Simulation summary

low-density amorphous structure of InGaZnO$_4$ at 5.53 grams per cubic centimetre, Zn atom (bonded to 4 O; 3.87 Å from the defect) at an O vacancy holding two H (charge +2; as one H on metal and a hydroxyl; the missing O was bonded to 4 In; nearest metals In at 2.3 Å, In at 2.3 Å, In at 2.3 Å, In at 2.6 Å and Ga at 3.6 Å) by HSE06 on r2SCAN geometries (remark: such values missed their lab check; a learned potential made the glass) → quadrupole coupling C_Q of ⁶⁷Zn -22.9 MHz
gas-phase reaction Hf(NMe2)4(OH2) → Hf(NMe2)4 + H2O by PBE0-D3(BJ) (remark: a species has a lower, rearranged form) → Hf-O distance to the leaving ligand in the reactant 2.549 Å, total Wiberg-Mayer bond order to the leaving ligand 0.18, relaxed force constant of the bond that breaks 24 N/m, Bader charge on the leaving ligand in the reactant -0.02 e, electronic dissociation energy to unrelaxed fragments 59 kJ/mol
TiN(111) covered by 2/3 ML O + 1/3 ML OH, both on the N sites that continue the bulk lattice, reacted Sn(NMe2)4 (split into C6H20N3Sn (with H2 from the slab, with no bond to the surface) and C2H7N (with H from the slab, with no bond to the surface)), surface concentration Γ = 1.08 nm⁻² by r2SCAN on r2SCAN+rVV10 geometries (remark: an idealized termination; other products may be lower) → work function with the adsorbate 3.44 eV
2H-WSe$_2$, barium dopant on a tungsten site by r2SCAN+rVV10 (remark: this charge state isn't settled) → Bader charge of the Ba atom (defect charge 0) 1.13 e, Bader charge of the Ba atom (defect charge -2) 1.07 e